La3Y3InGa2Ge3 (space group C2) was studied in PBEsol, where its N(E) within ~0.4 eV of EF equals 0.745 states/eV per atom.

Within HSE06, cubic Ir3Ru (space group Pm-3m, cubic) is found to have a N(E) within ~0.4 eV of EF of 0.706 states/eV per atom and a highest Γ-point phonon frequency of the simulation cell of 250.7 cm⁻¹.

Within HSE12+SOC, orthorhombic Au2Si5Sr2Zn (space group Amm2, orthorhombic) is found to have a N(E) within ~0.4 eV of EF of 0.285 states/eV per atom.

YCu3AgZn2 (space group Fmm2) was studied in PBEsol, where its N(E) within ~0.4 eV of EF equals 0.420 states/eV per atom, its G_VRH equals 37.80 GPa, its polycrystalline Young's modulus (Hill) equals 102.0 GPa, its highest Γ-point phonon frequency of the simulation cell equals 259.8 cm⁻¹, its energy of mixing ΔE_mix (reference states: YCu4Zn2 and YAg4Zn2, both in space group I4/mmm) equals 20.20 meV/atom and its Poisson's ratio from the Hill-averaged bulk and shear moduli equals 0.349.

Within AM05, orthorhombic BaCu2Mg2 (space group Fmmm, orthorhombic) is found to have a N(E) within ~0.4 eV of EF of 0.565 states/eV per atom.

Within r2SCAN, rhombohedral As4B5In2P3 (space group R3m, rhombohedral) is found to have a N(E) within ~0.4 eV of EF of 0.128 states/eV per atom.

tetragonal AgGaZr4 (space group I422, tetragonal) was studied in SG4, where its N(E) within ~0.4 eV of EF equals 1.139 states/eV per atom.

Within r2SCAN, cubic Al4SrY (space group F-43m, cubic) is found to have a N(E) within ~0.4 eV of EF of 0.500 states/eV per atom.

Within r2SCAN, trigonal CSi3 (space group P3m1, trigonal) (under 6 GPa) is found to have a N(E) within ~0.4 eV of EF of 0.186 states/eV per atom.

Within rVV10, trigonal PtS3Se5V3 (space group P3m1, trigonal) is found to have a N(E) within ~0.4 eV of EF of 0.630 states/eV per atom, a spin polarization near the Fermi level of 64.13 % and a maximum spin magnetic moment on a single atom of 1.143 Bohr magnetons.

orthorhombic Hf3O8W (space group Immm, orthorhombic) was studied in BLYP, where its N(E) within ~0.4 eV of EF equals 0.515 states/eV per atom.

Within PBEsol, tetragonal Al6CoNi3Ti2 (space group I4mm, tetragonal) is found to have a N(E) within ~0.4 eV of EF of 0.637 states/eV per atom, a G_VRH of 79.29 GPa, a polycrystalline Young's modulus (Hill) of 202.5 GPa, a highest Γ-point phonon frequency of the simulation cell of 368.2 cm⁻¹, an energy of mixing ΔE_mix (reference states: TiNi2Al3 and TiCo2Al3, both in space group P4/mmm) of 8.737 meV/atom and a Poisson's ratio from the Hill-averaged bulk and shear moduli of 0.277.

Within HSE06, monoclinic AgAl4CuSi2Sr2 (space group C2, monoclinic) is found to have a N(E) within ~0.4 eV of EF of 0.194 states/eV per atom, a G_VRH of 52.19 GPa, a polycrystalline Young's modulus (Hill) of 124.9 GPa, a highest Γ-point phonon frequency of the simulation cell of 380.1 cm⁻¹, an energy of mixing ΔE_mix (reference states: SrAgAl2Si and SrCuAl2Si, both in space group Imm2) of -1.230 meV/atom and a Poisson's ratio from the Hill-averaged bulk and shear moduli of 0.196.

trigonal C5GeSi5Sn (space group P3m1, trigonal) ((0001) biaxial strain, ε∥ = +1.6%, ε⊥ = 0) was studied in r2SCAN, where its N(E) within ~0.4 eV of EF equals 0.096 states/eV per atom and its half-trace of the in-plane stress tensor (compression negative) equals 6.049 GPa.

hexagonal AlC2Ta3 (space group P63/mmc, hexagonal) (+1.5% strain along [0001], no Poisson relaxation) was studied in r²SCAN+SOC, where its N(E) within ~0.4 eV of EF equals 0.169 states/eV per atom, its energy relative to the unstrained structure equals 3.604 meV/atom and its uniaxial normal stress (compression negative) equals 5.819 GPa.

rhombohedral Cr2MoRu (space group R-3m, rhombohedral) was studied in PBEsol, where its N(E) within ~0.4 eV of EF equals 1.570 states/eV per atom, its G_VRH equals 108.6 GPa, its polycrystalline Young's modulus (Hill) equals 289.5 GPa, its c11 equals 433.4 GPa, its c12 equals 215.7 GPa and its c13 equals 215.3 GPa.

Within LDA, BaSr2MgO (space group P4/mmm) is found to have a N(E) within ~0.4 eV of EF of 0.701 states/eV per atom and a highest Γ-point phonon frequency of the simulation cell of 217.8 cm⁻¹.

Within HSEsol, monoclinic Rh5Zr (space group P2/m, monoclinic) is found to have a N(E) within ~0.4 eV of EF of 0.702 states/eV per atom.

Within HSE12, monoclinic IrPt10Rh (space group C2/m, monoclinic) (biaxial ε∥ = +1.5%, (001) plane) is found to have a N(E) within ~0.4 eV of EF of 0.984 states/eV per atom, an energy relative to the unstrained structure of 4.482 meV/atom and a half-trace of the in-plane stress tensor (compression negative) of 2.418 GPa.

Within r2SCAN, RbKN2F (space group C2/m) is found to have a N(E) within ~0.4 eV of EF of 0.396 states/eV per atom, a highest Γ-point phonon frequency of the simulation cell of 1940 cm⁻¹ and an energy of mixing ΔE_mix (reference states: K2N2F and Rb2N2F, both in space group C2/m) of 5.851 meV/atom.

cubic FeRu3Sc4 (space group Im-3m, cubic) was studied in PBEsol+SOC, where its N(E) within ~0.4 eV of EF equals 1.012 states/eV per atom, its maximum spin magnetic moment on a single atom equals 1.663 Bohr magnetons, its max. abs. orbital moment on a single atom equals 0.114 Bohr magnetons and its energy of mixing ΔE_mix (reference states: ScFe and ScRu, both in space group Pm-3m) equals -2.364 meV/atom.

Sr2Au2InAg (space group P1) was studied in mBEEF, where its N(E) within ~0.4 eV of EF equals 0.511 states/eV per atom.

monoclinic AuMgPd2 (space group C2/m, monoclinic) was studied in r²SCAN+D3(BJ), where its N(E) within ~0.4 eV of EF equals 0.484 states/eV per atom.

Within HSE06+D3(BJ), 3R-NbS2 (space group R3m) is found to have a N(E) within ~0.4 eV of EF of 0.600 states/eV per atom.

tetragonal SZr (space group P4/nmm, tetragonal) was studied in optB88-vdW, where its N(E) within ~0.4 eV of EF equals 0.629 states/eV per atom.

Sc6Bi2SbS3 (space group C2/m) (+1.6% uniaxial strain along [010], other dimensions held) was studied in r2SCAN, where its N(E) within ~0.4 eV of EF equals 0.481 states/eV per atom, its energy relative to the unstrained structure equals 2.356 meV/atom and its uniaxial normal stress (compression negative) equals 2.110 GPa.

Within HSE06, CdHgTl2Cl2 (space group P-4m2) (remark: doubtful) is found to have a N(E) within ~0.4 eV of EF of 0.076 states/eV per atom.

Within r²SCAN+D3(BJ)-ATM, tetragonal BiInMg2 (space group P4/mmm, tetragonal) is found to have a N(E) within ~0.4 eV of EF of 0.331 states/eV per atom.

Within optB86b-vdW, rhombohedral AgAu2In6Ni3 (space group R-3, rhombohedral) is found to have a N(E) within ~0.4 eV of EF of 0.467 states/eV per atom.

Within r2SCAN, rhombohedral In5Ni6Sn (space group R32, rhombohedral) (+1.5% shear deformation between [0001] and [1-100]) is found to have a N(E) within ~0.4 eV of EF of 0.507 states/eV per atom, an energy relative to the unstrained structure of 0.582 meV/atom and a shear stress of 0.714 GPa.

monoclinic AgCa2IrRh (space group Cm, monoclinic) was studied in HSE06, where its N(E) within ~0.4 eV of EF equals 0.428 states/eV per atom and its highest Γ-point phonon frequency of the simulation cell equals 245.5 cm⁻¹.

Within PBEsol, orthorhombic Ag3Al2InZr6 (space group Cmmm, orthorhombic) is found to have a N(E) within ~0.4 eV of EF of 0.742 states/eV per atom, a highest Γ-point phonon frequency of the simulation cell of 290.9 cm⁻¹ and an energy of mixing ΔE_mix (reference states: Zr2AgAl and Zr2AgIn, both in space group P4/mmm) of 7.53 meV/atom.